Relaxed structures from a DFT study of the reaction AsH3(g) → AsH2* + H* (dissociative adsorption; AsH2 goes to the Al rest atom and H to the Al adatom) at an adatom and the nearest rest atom (bare Al and bare Al) on clean AlN(0001)-2×2 with Al adatoms

They can include metastable forms, forms that only their symmetry keeps from distorting, and reference structures, such as a clean host or a free molecule. Many lattices were held, and may come from another functional. Learned potentials proposed many of the starting structures, and made any amorphous part.

A slab (51 Al, 1 As, 3 B, 9 F, 12 H and 48 N atoms), relaxed in r2SCAN+rVV10 with the first 45 atoms held:
124
Lattice="10.7519 0 0 -5.3759 9.3114 0 0 0 27.5" pbc="T T F"
F 3.006 1.156 6
F 8.248 2.026 6
F -0.502 3.026 6
F -2.37 4.259 6
F 2.872 5.129 6
F 4.874 6.13 6
F 3.006 7.363 6
F -2.504 8.233 6
F -0.502 9.234 6
B 3.584 0 6.457
B -1.792 3.104 6.457
B 3.584 6.208 6.457
H 8.96 0 6.987
H 0.896 1.552 6.987
H 6.272 1.552 6.987
H 3.584 3.104 6.987
H 0.896 4.656 6.987
H 6.272 4.656 6.987
H -1.792 6.208 6.987
H -4.48 7.76 6.987
H 0.896 7.76 6.987
N 3.584 0 7.997
N 8.96 0 7.997
N 0.896 1.552 7.997
N 6.272 1.552 7.997
N -1.792 3.104 7.997
N 3.584 3.104 7.997
N 0.896 4.656 7.997
N 6.272 4.656 7.997
N -1.792 6.208 7.997
N 3.584 6.208 7.997
N -4.48 7.76 7.997
N 0.896 7.76 7.997
Al 1.792 0 8.585
Al 7.168 0 8.585
Al -0.896 1.552 8.585
Al 4.48 1.552 8.585
Al 1.792 3.104 8.585
Al 7.168 3.104 8.585
Al -0.896 4.656 8.585
Al 4.48 4.656 8.585
Al -3.584 6.208 8.585
Al 1.792 6.208 8.585
Al -0.896 7.76 8.585
Al 4.48 7.76 8.585
N 1.787 0.007 10.464
N -0.888 1.549 10.461
N 4.482 1.562 10.479
N 1.796 3.104 10.464
N 7.158 3.106 10.475
N 4.488 4.641 10.471
N -0.889 4.663 10.471
N 1.778 6.209 10.469
N 7.167 6.203 10.461
N -0.887 7.757 10.475
N 4.481 7.766 10.468
N 1.787 9.309 10.465
Al 3.581 0.002 11.077
Al 8.961 0.011 11.081
Al 0.895 1.555 11.101
Al 6.272 1.553 11.094
Al -1.79 3.102 11.071
Al 3.58 3.106 11.111
Al 0.901 4.652 11.099
Al 6.269 4.656 11.107
Al -1.79 6.21 11.084
Al 3.579 6.196 11.054
Al -4.474 7.767 11.076
Al 0.899 7.755 11.112
N 8.955 0.018 12.945
N -1.791 3.102 12.949
N 3.576 6.18 12.924
N -4.468 7.771 12.936
N 3.581 0.002 12.965
N 6.279 1.55 12.976
N 0.892 1.56 12.981
N 3.574 3.108 13.006
N 0.908 4.644 12.977
N 6.27 4.665 13.011
N -1.795 6.218 12.953
N 0.906 7.753 13.022
Al 4.472 7.749 13.495
Al 1.779 0.009 13.6
Al 7.193 0.014 13.599
Al 4.484 1.546 13.576
Al -0.896 1.557 13.612
Al 1.772 3.093 13.647
Al 7.188 3.098 13.577
Al -0.897 4.659 13.559
Al 4.463 4.671 13.607
Al -3.576 6.244 13.581
Al 1.819 6.175 13.602
Al -0.915 7.76 13.581
N 4.447 7.715 15.293
N 4.495 1.556 15.445
N -0.896 4.68 15.387
N 1.775 0.012 15.474
N 7.18 0.006 15.511
N 9.842 1.562 15.487
N 7.187 3.113 15.48
N 4.485 4.661 15.545
N 1.826 6.178 15.515
N -3.578 6.256 15.472
N -0.905 7.772 15.488
N 1.783 3.084 15.561
Al 6.312 4.691 15.903
Al 0.907 7.737 15.871
Al 3.583 3.091 16.049
Al 3.537 0 16.088
Al 6.306 1.576 16.117
Al -1.754 3.133 16.147
Al 6.179 7.791 16.123
Al 3.659 9.252 16.139
Al 0.846 1.512 16.229
Al 0.858 4.653 16.185
Al -1.792 6.199 16.16
Al 3.635 6.297 16.229
H 3.73 2.824 17.737
Al 4.596 1.304 17.981
Al -0.935 4.676 17.978
Al 4.679 8.066 18.119
As 0.589 0.935 18.751
H 1.976 0.993 19.408
H 0.022 2.16 19.469
